Calculated properties

At the r²SCAN+rVV10 level, a surface O atom (bonded to Si, and to V of the adsorbate; 0.1 Å above the adsorbate-free surface's top heavy atom) beside the adsorbed product of the step O-VOCl2* + H2O → O-VOCl(OH)* + HCl (earlier: VOCl3 binds at O-H and loses Cl as HCl) on hydroxylated α-cristobalite SiO$_2$(101) (single silanols, 4.9 OH/nm²) (adsorption density 0.61 nm⁻²) (remark: the product may have lower forms) shows a bond length d(O-Si) of 1.63 Å and a surface–adsorbate O–V bond length of 1.75 Å.